{"formula": "gas-phase proton-transfer reaction Ti(CH3O)3F + CH3OH → Ti(CH3O)4 + HF", "xc": "transition-state theory with Eckart tunneling on r2SCAN-D4//ωB97X-D3(BJ)", "remark": "the same calculation in ωB97M-V missed its lab check on rates", "log₁₀[k∞(100 °C)/(cm³ molec⁻¹ s⁻¹)]": -17.0, "log₁₀[k∞(200 °C)/(cm³ molec⁻¹ s⁻¹)]": -16.0, "log₁₀[k∞(300 °C)/(cm³ molec⁻¹ s⁻¹)]": -15.6, "log₁₀[k∞(400 °C)/(cm³ molec⁻¹ s⁻¹)]": -15.4}
{"formula": "Li-Sc co-doped wurtzite ZnO with 16.7% Li and 16.7% Sc on the cation sites", "case": "stress-free, single Zn32Li8Sc8O48 special quasirandom structure, collective polarization reversal through the hexagonal-BN-like intermediate", "xc": "r2SCAN+rVV10", "remark": "not checked against measurements", "polarization switching barrier [meV per formula unit]": 22.1, "energy difference between the reversed and initial states at fixed dopant positions [meV per formula unit]": 3.9, "spontaneous polarisation along c, taken as half the switched charge [μC/cm²]": 65.3}
{"formula": "AlTi2N", "sg": "P63/mmc", "case": "MAX-phase structure under uniaxial tensile stress along [0001], lateral and shear stresses relaxed to zero", "xc": "PBEsol", "σ_true (tension, ε = 15%) [GPa]": 27.6, "σ_true (tension, ε = 17.5%) [GPa]": 29.1, "σ_true (tension, ε = 20%) [GPa]": 29.7, "σ_true (tension, ε = 22.5%) [GPa]": 29.5, "σ_true (tension, ε = 25%) [GPa]": 28.7}
{"formula": "CoCp(CO)2 adsorbed on Co/Si-terminated CoSi(100) precovered with 5.1 I per nm²", "case": "1.56 nm² cell", "xc": "rev-vdW-DF2", "d(Co_ads–Si_surf), shortest [Å]": 2.45, "minimum Co-Co bond length between adsorbate and surface [Å]": 2.57, "d(C_ads–Co_surf), shortest [Å]": 1.82, "d_max(Co-C) within the adsorbate [Å]": 2.15, "longest intra-adsorbate C-C bond length [Å]": 1.45, "d_max(C-O) within the adsorbate [Å]": 1.18}
{"formula": "vapor-phase SiHCl insertion into a bond of GeCl4 producing GeCl3SiHCl2", "xc": "transition-state theory with Eckart tunneling on ωB97M-V//ωB97X-D3(BJ)", "remark": "this method missed its lab check on rates; may be far slower at low pressure", "log10 P_rxn (per collision, T = 100 °C, high-pressure limit)": -5.7, "log10 P_rxn (per collision, T = 200 °C, high-pressure limit)": -5.5, "log10 P_rxn (per collision, T = 300 °C, high-pressure limit)": -5.4, "log10 P_rxn (per collision, T = 400 °C, high-pressure limit)": -5.3}
{"formula": "amorphous Al2O3 between TaN(001) electrodes", "case": "O atom (bonded to 3 Al at 1.80 to 1.90 Å; 3.8 Å into the amorphous Al2O3 from the electrode's outer plane) in a stack", "xc": "LAK ΔSCF on r2SCAN geometries", "remark": "atoms' shifts narrowly missed their lab check; one small model of the interface; the stack has a lower, rebuilt form; the oxide's binding energies are probably too high", "Fermi-level-referenced O 1s binding energy (calibrated with one measured line) [eV]": 532.18}
{"formula": "OH/H-terminated Si0.5Ge0.5(100) (OH on Si and H on Ge in each dimer, alternating sides of the row)", "case": "etch step (*GeH)(*Si)2Si(OH) + H2O(g) + H2O(g) → (*GeH)(*Si)Si(OH)2 + *SiH + H2O(g) (H2O breaking the Si-Si back bond, with a second H2O as the proton's relay), scission of the 2.36 Å bond at the Si center initially coordinated by one O (1.66 Å), two Si (2.35, 2.36 Å) and one Ge (2.47 Å), 1.22 nm² cell", "xc": "HSE06-D3(BJ)//r2SCAN+rVV10 with a ωB97M-V cluster correction", "remark": "r2SCAN+rVV10 missed its lab check on barriers; one random arrangement of the alloy", "Ea (from the adsorbed state) [eV]": 1.94, "transition-state energy relative to the separated reactants [eV]": 0.71, "backward barrier from the surface-bound products [eV]": 1.98}
{"formula": "SiH2I adsorbed on Si-terminated Mo3Si(110) precovered with 8.9 Cl per nm²", "case": "1.35 nm² cell", "xc": "r2SCAN+rVV10//rev-vdW-DF2", "remark": "the same calculation in rev-vdW-DF2 missed its lab check on clean surfaces; the layer rearranges into a higher form than its reference, and a lower one may exist; an adsorbed state may be short-lived", "weakening of adsorption relative to the clean surface (positive if weaker) [eV]": 1.73}
{"formula": "reaction Ru(cymene)(tmm)* → Ru(CH2C(CH)CH2)(cymene)* + H* on Ru(0001) precovered with 7.5 O per nm²", "case": "1.59 nm² cell, cymene: p-cymene, tmm: trimethylenemethane", "xc": "RPBE//rev-vdW-DF2", "remark": "the clean surface's value is doubtful", "difference in gas-referenced transition-state energy between the covered and clean surfaces (covered − clean) [eV]": 0.25}
{"formula": "amorphous Ga-Zn oxide (Ga:Zn = 2:1)", "case": "O atom (neighbours Ga at 1.81 Å (which has 4 O), Ga at 1.83 Å (4 O), Zn at 2.05 Å (5 O)), defect-free, quenched sample 2, 1 eV broadening, energy scale calibrated to ZnO's measured peak", "xc": "LAK with a full core hole on r2SCAN geometries", "remark": "such values missed their lab check; a learned potential made the glass", "O K-edge onset energy (σ = 0.25 Mb) [eV]": 532.48, "E_centroid (O K-edge XAS, 528–548 eV) [eV]": 538.69, "O K-edge XANES peak energy (peak 1 of 3) [eV]": 534.6, "photon energy of O K-edge absorption peak 2 of 3 [eV]": 536.3, "E_peak (O K-edge absorption, peak 3 of 3) [eV]": 540.4}
{"formula": "MoP", "sg": "P-6m2", "case": "Ga_{i}", "xc": "r2SCAN", "q_Bader(Ga) [e]": 0.16, "magnetic moment on the Ga atom [Bohr magnetons]": 0, "trace of the relaxation volume tensor [Å³]": 16.7, "shortest Ga-P interatomic distance [Å]": 2.16, "shortest Ga-Mo interatomic distance [Å]": 2.52}
{"formula": "Cl-adsorbed GaN(10-10) (θ = 12.2 Cl/nm², initially adsorbate-free surface)", "case": "reaction 1/2 Cl2(g) → Cl(surface), surface unit cell of 0.99 nm²", "xc": "(RPA+rSE)@PBEsol//r2SCAN+rVV10", "remark": "not checked against measurements; a rebuilt layer, which a real surface needn't reach", "mean ΔE_rxn from zero up to this coverage [eV]": -1.37}